First-principles data

## amorphous In-Ga-Zn-O (In:Ga:Zn = 1:1:2), In atom (neighbours O at 2.03, 2.09, 2.13 and 2.19 Å; nearest metal In at 3.05 Å; 2.3 Å from the defect) at an O vacancy (charge +1; the missing O was bonded to 2 In and 2 Zn; nearest metals Zn at 2.0 Å, In at 2.1 Å, In at 2.3 Å, Zn at 2.4 Å and In at 3.2 Å)
HSE06 on r²SCAN geometries results
remark: not checked against measurements; a learned potential made the glass; this method's Ga and In couplings were 30 to 70% too small in two measured radicals; the isotropic part lacks core polarization; this form is never the stable one in HSE06
A_iso(¹¹⁵In): 493 MHz
smallest-magnitude eigenvalue of the In-115 hyperfine matrix: 477 MHz
¹¹⁵In hyperfine interaction along the principal axis of second-strongest coupling: 482 MHz
principal value of A(¹¹⁵In) with the largest magnitude: 520 MHz

## amorphous In-Ga-Zn-O (In:Ga:Zn = 4:1:1), In atom (neighbours O at 2.06, 2.07, 2.12 and 2.22 Å; nearest metal Ga at 2.98 Å; 1.81 Å from the defect) with the most spin in its sphere at an O vacancy (charge +1; the missing O was bonded to 4 In; nearest metals In at 1.8 Å, In at 2.1 Å, In at 2.2 Å, In at 2.6 Å and In at 3.6 Å)
r²SCAN results
remark: not checked against measurements; a learned potential made the glass; this method's Ga and In couplings were 30 to 70% too small in two measured radicals; the isotropic part lacks core polarization; this form is never the stable one in HSE06
A_iso(¹¹⁵In): 1894 MHz
smallest-magnitude eigenvalue of the In-115 hyperfine matrix: 1831 MHz
¹¹⁵In hyperfine interaction along the principal axis of second-strongest coupling: 1833 MHz
principal value of A(¹¹⁵In) with the largest magnitude: 2017 MHz

## amorphous In-Ga-Zn-O (In:Ga:Zn = 2:3:1), In atom (neighbours O at 2.16, 2.18, 2.20, 2.24, 2.30 and 2.32 Å; nearest metal Ga at 3.12 Å; 2.5 Å from the defect) at an O vacancy (charge +1; the missing O was bonded to 3 In; nearest metals In at 2.0 Å, In at 2.1 Å, In at 2.5 Å, Zn at 3.4 Å and Ga at 3.5 Å)
r²SCAN results
remark: not checked against measurements; a learned potential made the glass; this method's Ga and In couplings were 30 to 70% too small in two measured radicals; the isotropic part lacks core polarization; this form is never the stable one in HSE06
A_iso(¹¹⁵In): 101 MHz
smallest-magnitude eigenvalue of the In-115 hyperfine matrix: 98.0 MHz
¹¹⁵In hyperfine interaction along the principal axis of second-strongest coupling: 98.0 MHz
principal value of A(¹¹⁵In) with the largest magnitude: 107 MHz

## amorphous In-Ga-Zn-O (In:Ga:Zn = 2:1:2), In atom (neighbours O at 2.06, 2.11, 2.12, 2.14 and 2.18 Å; nearest metal Zn at 3.00 Å; 4.64 Å from the defect) at an O vacancy (charge +1; the missing O was bonded to 3 In and 1 Zn; nearest metals In at 2.0 Å, Zn at 2.1 Å, In at 2.2 Å, In at 2.6 Å and Zn at 3.6 Å)
HSE06 on r²SCAN geometries results
remark: not checked against measurements; a learned potential made the glass; this method's Ga and In couplings were 30 to 70% too small in two measured radicals; the isotropic part lacks core polarization; this form is never the stable one in HSE06
A_iso(¹¹⁵In): 82.0 MHz
smallest-magnitude eigenvalue of the In-115 hyperfine matrix: 77.8 MHz
¹¹⁵In hyperfine interaction along the principal axis of second-strongest coupling: 78.0 MHz
principal value of A(¹¹⁵In) with the largest magnitude: 90.3 MHz